Simulation summary

Within DFT (r2SCAN), TlCdFeF6 (space group P-31c) is found to have a net moment of 0.00 μB per atom.
Within DFT (PBE), InGa2AlO6 (space group R3) (+2% biaxial strain in the (0001) plane) is found to have an energy relative to the unstrained cell of 10.11 meV/atom and a mean in-plane stress, positive in tension of 7.909 GPa.
Within DFT (PBE), Ba2 La1 Ru1 S6 (space group #148) (at 1.5 gigapascals) is found to have a lattice constant a of 7.284 Å, a lattice constant c of 16.65 Å, a density of 4.603 g/cm³, a mean distance to the nearest neighbour of 2.568 Å and a mean distance from the S site to its first shell of neighbours of 2.368 Å.
As measured, O2 Ti1 (anatase, I41/amd) has a hole mass of 0.8 m_e. O2 Ti1 (space group #62) was studied in DFT-LDA (remark: doubtful), where its hole mass (harmonic mean over directions) equals 3.056 m_e.
Within DFT-LDA, Ga4 In1 P4 Sb1 (space group #160) (under uniaxial strain of +1% in the [0001] direction, other dimensions fixed) is found to have an energy relative to the unstrained cell of 1.060 meV/atom and a uniaxial stress, positive in tension of 1.480 GPa.
Cd1 Hg2 Te3 (space group #5) (-1.5% [100] uniaxial strain) was studied in DFT (PBE), where its lowest optical phonon at the zone centre (negative if imaginary) equals 16.93 cm⁻¹.
Ir1 Si2 (space group #225) (under uniaxial strain of +2.4% in the [001] direction, other dimensions fixed) was studied in DFT (r2SCAN), where its mean distance to the nearest neighbour equals 2.479 Å, its shortest distance from Si to its first shell of neighbours equals 2.479 Å and its longest distance from Si to its first shell of neighbours equals 2.479 Å.
SrSnZr2O6 (space group Pmm2) was studied in DFT (PBE), where its lattice constant a equals 4.107 Å, its lattice constant b equals 8.296 Å, its lattice constant c equals 4.337 Å, its density equals 5.447 g/cm³ and its mean distance to the nearest neighbour equals 2.132 Å.